DFT results

[harmonic transition-state theory on r2SCAN+rVV10//rev-vdW-DF2] step in which adsorbed CH₂C(O)CHCHCH and adsorbed O react to give adsorbed CH₂C(O)CHCCH and adsorbed OH on Mo(110) (remark: the same calculation in rev-vdW-DF2 missed its lab check on barriers): log₁₀(k_1/s⁻¹), forward step, per site with θ = 1 for each adsorbed reactant, T = 200 °C = -3.2, log₁₀(k_1/s⁻¹), forward step, per site with θ = 1 for each adsorbed reactant, T = 300 °C = -0.3, log₁₀(k_1/s⁻¹), forward step, per site with θ = 1 for each adsorbed reactant, T = 400 °C = 1.8, log10(k_rev/s⁻¹) at 300 °C, per site at unit coverages = 5.3
[harmonic transition-state theory on optB88-vdW//rev-vdW-DF2] AlH(CH₃)Cl_ads → Al(CH₃)Cl_ads + H_ads on aluminum-terminated Al₃Ti(110) (remark: the same calculation in rev-vdW-DF2 missed its lab check on barriers): log₁₀ of the forward rate constant k_f (s⁻¹) at 200 °C = 9.9, log₁₀ of the forward rate constant k_f (s⁻¹) at 300 °C = 10.5, log₁₀ of the forward rate constant k_f (s⁻¹) at 400 °C = 11.0, log10(k_rev/s⁻¹) at 300 °C, per site at unit coverages = 10.6, reactive sticking coefficient at 300 °C (log10) = 0.0
[harmonic transition-state theory on optB88-vdW//rev-vdW-DF2] decomposition of adsorbed CH₃OH to adsorbed CH₃ and adsorbed OH on the Ru(101̄5) surface (remark: the same calculation in rev-vdW-DF2 missed its lab check on barriers; a lower path, on which other bonds change too, may exist): log₁₀ of the forward rate constant k_f (s⁻¹) at 200 °C = 1.2, log₁₀ of the forward rate constant k_f (s⁻¹) at 300 °C = 3.2, log₁₀ of the forward rate constant k_f (s⁻¹) at 400 °C = 4.6, log10(k_rev/s⁻¹) at 300 °C, per site at unit coverages = -9.1, reactive sticking coefficient at 300 °C (log10) = -4.2
[harmonic transition-state theory on RPBE//rev-vdW-DF2] SiHI₂* dissociation into SiHI* and I* on the Si-terminated C49-TiSi₂(021) surface (a < c < b) (remark: the surface itself rearranges; the saddle has no imaginary mode on a rigid slab): log₁₀ of the forward rate constant k_f (s⁻¹) at 200 °C = 12.2, log₁₀ of the forward rate constant k_f (s⁻¹) at 300 °C = 12.2, log₁₀ of the forward rate constant k_f (s⁻¹) at 400 °C = 12.2
[harmonic transition-state theory on optB88-vdW//rev-vdW-DF2] SiBrI₃_ads → SiI₃_ads + Br_ads on silicon-terminated Mo₃Si(110) (remark: the same calculation in rev-vdW-DF2 missed its lab check on barriers; it probably has a faster way to split; no saddle was found on the path): log₁₀ of the forward rate constant k_f (s⁻¹) at 200 °C = 8.9, log₁₀ of the forward rate constant k_f (s⁻¹) at 300 °C = 9.8, log₁₀ of the forward rate constant k_f (s⁻¹) at 400 °C = 10.4, log10(k_rev/s⁻¹) at 300 °C, per site at unit coverages = 6.0, reactive sticking coefficient at 300 °C (log10) = 0.0
[harmonic transition-state theory on r2SCAN+rVV10//rev-vdW-DF2] CH₃N(CH₂)NH₂(ads) → CH₃N(CH)NH₂(ads) + H(ads) on the Rh(111) surface (remark: the same calculation in rev-vdW-DF2 missed its lab check on barriers; the slab's lower magnetic state isn't used): log₁₀ of the forward rate constant k_f (s⁻¹) at 200 °C = 8.1, log₁₀ of the forward rate constant k_f (s⁻¹) at 300 °C = 9.0, log₁₀ of the forward rate constant k_f (s⁻¹) at 400 °C = 9.6, log10(k_rev/s⁻¹) at 300 °C, per site at unit coverages = 6.7
[harmonic transition-state theory on r2SCAN+rVV10//rev-vdW-DF2] H atom transfer from adsorbed CH₂ to the Si-terminated (112) surface of tetragonal MoSi₂, leaving CH* (remark: the same calculation in rev-vdW-DF2 missed its lab check on barriers): log₁₀ of the forward rate constant k_f (s⁻¹) at 200 °C = 5.5, log₁₀ of the forward rate constant k_f (s⁻¹) at 300 °C = 6.9, log₁₀ of the forward rate constant k_f (s⁻¹) at 400 °C = 7.8
[harmonic transition-state theory on optB88-vdW//rev-vdW-DF2] reaction Ir(Me-amd)* → Ir(CH3NC(CH3)NCH2)* + H* on Ir(111), Me-amd: N,N'-dimethylacetamidinate (remark: the same calculation in rev-vdW-DF2 missed its lab check on barriers): log₁₀ of the forward rate constant k_f (s⁻¹) at 200 °C = 2.7, log₁₀ of the forward rate constant k_f (s⁻¹) at 300 °C = 4.2, log₁₀ of the forward rate constant k_f (s⁻¹) at 400 °C = 5.3, log10(k_rev/s⁻¹) at 300 °C, per site at unit coverages = 3.6
[harmonic transition-state theory on r2SCAN+rVV10//rev-vdW-DF2] the reaction Al(CH2CHCH2)(CH3)* → Al(CH3)* + CH2CHCH2* on Al/Ni-terminated NiAl(110) (remark: the same calculation in rev-vdW-DF2 missed its lab check on barriers; no saddle was found on the path): log₁₀ of the forward rate constant k_f (s⁻¹) at 200 °C = 12.3, log₁₀ of the forward rate constant k_f (s⁻¹) at 300 °C = 12.4, log₁₀ of the forward rate constant k_f (s⁻¹) at 400 °C = 12.5, log10(k_rev/s⁻¹) at 300 °C, per site at unit coverages = 11.6
[harmonic transition-state theory on rev-vdW-DF2] NH₂(a) + O(a) → NH(a) + OH(a) on RuAl(100) (Al-terminated) (remark: this method missed its lab check on barriers; a lower minimum lies just before the saddle): log₁₀(k_1/s⁻¹), forward step, per site with θ = 1 for each adsorbed reactant, T = 200 °C = 6.8, log₁₀(k_1/s⁻¹), forward step, per site with θ = 1 for each adsorbed reactant, T = 300 °C = 7.9, log₁₀(k_1/s⁻¹), forward step, per site with θ = 1 for each adsorbed reactant, T = 400 °C = 8.7
[harmonic transition-state theory on rev-vdW-DF2] SiBr₂I_ads → SiBr₂_ads + I_ads on silicon-terminated TaSi₂(101̄2) (remark: this method missed its lab check on barriers): log₁₀ of the forward rate constant k_f (s⁻¹) at 200 °C = 11.7, log₁₀ of the forward rate constant k_f (s⁻¹) at 300 °C = 11.8, log₁₀ of the forward rate constant k_f (s⁻¹) at 400 °C = 11.9
[harmonic transition-state theory on RPBE//rev-vdW-DF2] CH₃CH(CH₃)NCHCNC(CH₂)CH₃(ads) → CH₃CH(CH₃)NCHCNC(CH₂)CH₂(ads) + H(ads) on the Ni(111) surface: log₁₀ of the forward rate constant k_f (s⁻¹) at 200 °C = 6.9, log₁₀ of the forward rate constant k_f (s⁻¹) at 300 °C = 7.9, log₁₀ of the forward rate constant k_f (s⁻¹) at 400 °C = 8.7, log10(k_rev/s⁻¹) at 300 °C, per site at unit coverages = 7.7
[harmonic transition-state theory on RPBE//rev-vdW-DF2] the reaction CCHCHC* → CCHCC* + H* on W(110): log₁₀ of the forward rate constant k_f (s⁻¹) at 200 °C = 2.6, log₁₀ of the forward rate constant k_f (s⁻¹) at 300 °C = 4.4, log₁₀ of the forward rate constant k_f (s⁻¹) at 400 °C = 5.6, log10(k_rev/s⁻¹) at 300 °C, per site at unit coverages = 3.6
[harmonic transition-state theory on r2SCAN+rVV10//rev-vdW-DF2] the reaction Al(CH3O)I2* → AlI2* + CH3O* on Al-terminated Al3Ta(110) (remark: the same calculation in rev-vdW-DF2 missed its lab check on barriers; a stray imaginary mode, so a lower structure may lie near): log₁₀ of the forward rate constant k_f (s⁻¹) at 200 °C = 2.5, log₁₀ of the forward rate constant k_f (s⁻¹) at 300 °C = 4.4, log₁₀ of the forward rate constant k_f (s⁻¹) at 400 °C = 5.7, log10(k_rev/s⁻¹) at 300 °C, per site at unit coverages = 10.9, reactive sticking coefficient at 300 °C (log10) = 0.0
[harmonic transition-state theory on optB88-vdW//rev-vdW-DF2] Ta(NH₃)F₄* dissociation into TaF₄* + NH₃* on the nitrogen-terminated (101̄1) surface of ε-TaN (remark: the same calculation in rev-vdW-DF2 missed its lab check on barriers; the barrier may be too low, as DFT didn't follow the whole path): log₁₀ of the forward rate constant k_f (s⁻¹) at 200 °C = 5.4, log₁₀ of the forward rate constant k_f (s⁻¹) at 300 °C = 6.6, log₁₀ of the forward rate constant k_f (s⁻¹) at 400 °C = 7.5, log10(k_rev/s⁻¹) at 300 °C, per site at unit coverages = 1.7
[harmonic transition-state theory on RPBE//rev-vdW-DF2] reaction Cu(hfac)2* + H* → Cu(hfac)* + Hhfac* on Al-terminated θ-CuAl2(001), Hhfac: hexafluoroacetylacetone (enol), hfac: hexafluoroacetylacetonate: log₁₀(k_1/s⁻¹), forward step, per site with θ = 1 for each adsorbed reactant, T = 200 °C = -0.4, log₁₀(k_1/s⁻¹), forward step, per site with θ = 1 for each adsorbed reactant, T = 300 °C = 1.8, log₁₀(k_1/s⁻¹), forward step, per site with θ = 1 for each adsorbed reactant, T = 400 °C = 3.4, log10(k_rev/s⁻¹) at 300 °C, per site at unit coverages = -0.5
[harmonic transition-state theory on rev-vdW-DF2] reaction Ni(dmap)2* + H* → Ni(dmap)* + Hdmap* on Ni-terminated δ-Ni2Si(100) (axes b < a < c), Hdmap: 1-dimethylamino-2-propanol, dmap: 1-dimethylamino-2-propoxide (remark: this method missed its lab check on barriers; a lower path, on which other bonds change too, may exist; only an estimate, as no saddle converged): log₁₀(k_1/s⁻¹), forward step, per site with θ = 1 for each adsorbed reactant, T = 200 °C = 2.0, log₁₀(k_1/s⁻¹), forward step, per site with θ = 1 for each adsorbed reactant, T = 300 °C = 4.1, log₁₀(k_1/s⁻¹), forward step, per site with θ = 1 for each adsorbed reactant, T = 400 °C = 5.5, log10(k_rev/s⁻¹) at 300 °C, per site at unit coverages = -7.2
[harmonic transition-state theory on r2SCAN+rVV10//rev-vdW-DF2] reaction of Ni(CH₂CHCH₂)* with H* forming Ni* and CH₃CHCH₂* on Ni/Si-terminated NiSi(111) (remark: the same calculation in rev-vdW-DF2 missed its lab check on barriers; the saddle is only one stage's, and another may be higher; DFT didn't follow the whole path): log₁₀(k_1/s⁻¹), forward step, per site with θ = 1 for each adsorbed reactant, T = 200 °C = -1.8, log₁₀(k_1/s⁻¹), forward step, per site with θ = 1 for each adsorbed reactant, T = 300 °C = 0.9, log₁₀(k_1/s⁻¹), forward step, per site with θ = 1 for each adsorbed reactant, T = 400 °C = 2.9, log10(k_rev/s⁻¹) at 300 °C, per site at unit coverages = 2.5
[harmonic transition-state theory on RPBE//rev-vdW-DF2] SiH₃CH₃* dissociation to SiH₂CH₃* + H* on Si-terminated RhSi(011), a MnP-type structure indexed with b < a < c (remark: the reactant is unbound in this method, so this means little): log₁₀ of the forward rate constant k_f (s⁻¹) at 200 °C = 12.2, log₁₀ of the forward rate constant k_f (s⁻¹) at 300 °C = 12.3, log₁₀ of the forward rate constant k_f (s⁻¹) at 400 °C = 12.3
[harmonic transition-state theory on r2SCAN+rVV10//rev-vdW-DF2] HCHO(ads) → HCO(ads) + H(ads) on the Cu(111) surface (remark: the same calculation in rev-vdW-DF2 missed its lab check on barriers): log₁₀ of the forward rate constant k_f (s⁻¹) at 200 °C = 6.7, log₁₀ of the forward rate constant k_f (s⁻¹) at 300 °C = 7.8, log₁₀ of the forward rate constant k_f (s⁻¹) at 400 °C = 8.7, log10(k_rev/s⁻¹) at 300 °C, per site at unit coverages = 8.2, reactive sticking coefficient at 300 °C (log10) = -3.9
[harmonic transition-state theory on RPBE//rev-vdW-DF2] splitting of cyclo[CH(SiI)CHCHCHCH] into cyclo[CH(Si)CHCHCHCH] and atomic iodine on silicon-terminated PtSi(011) (all species adsorbed, axes b < a < c) (remark: the saddle has no imaginary mode on a rigid slab): log₁₀ of the forward rate constant k_f (s⁻¹) at 200 °C = 7.8, log₁₀ of the forward rate constant k_f (s⁻¹) at 300 °C = 8.6, log₁₀ of the forward rate constant k_f (s⁻¹) at 400 °C = 9.2, log10(k_rev/s⁻¹) at 300 °C, per site at unit coverages = 5.3
[harmonic transition-state theory on r2SCAN+rVV10//rev-vdW-DF2] the reaction Co(NO)* → Co* + NO* on Al/Co-terminated CoAl(110) (remark: the same calculation in rev-vdW-DF2 missed its lab check on barriers; the energy of spin polarization is rev-vdW-DF2's; the saddle has no imaginary mode on a rigid slab; may be too high, as its change with spin is borrowed; an earlier saddle may be higher; the slab's lower magnetic state isn't used): log₁₀ of the forward rate constant k_f (s⁻¹) at 200 °C = 9.6, log₁₀ of the forward rate constant k_f (s⁻¹) at 300 °C = 10.0, log₁₀ of the forward rate constant k_f (s⁻¹) at 400 °C = 10.3
[harmonic transition-state theory on r2SCAN+rVV10//rev-vdW-DF2] the reaction CH3OH* → CH3O* + H* on Si-terminated tetragonal WSi2(112) (remark: the same calculation in rev-vdW-DF2 missed its lab check on barriers): log₁₀ of the forward rate constant k_f (s⁻¹) at 200 °C = 9.3, log₁₀ of the forward rate constant k_f (s⁻¹) at 300 °C = 9.9, log₁₀ of the forward rate constant k_f (s⁻¹) at 400 °C = 10.3, log10(k_rev/s⁻¹) at 300 °C, per site at unit coverages = -4.0, reactive sticking coefficient at 300 °C (log10) = -0.1
[harmonic transition-state theory on rev-vdW-DF2] reaction TiI4* + SiCl3* → TiI3* + SiCl3I* on Si-terminated TiSi(210) (axes b < c < a) (remark: this method missed its lab check on barriers; close to its periodic image, so may depend on the cell's size; a lower path, on which other bonds change too, may exist; a much lower path may exist): log₁₀(k_1/s⁻¹), forward step, per site with θ = 1 for each adsorbed reactant, T = 200 °C = -13.6, log₁₀(k_1/s⁻¹), forward step, per site with θ = 1 for each adsorbed reactant, T = 300 °C = -9.0, log₁₀(k_1/s⁻¹), forward step, per site with θ = 1 for each adsorbed reactant, T = 400 °C = -5.7, log10(k_rev/s⁻¹) at 300 °C, per site at unit coverages = 4.7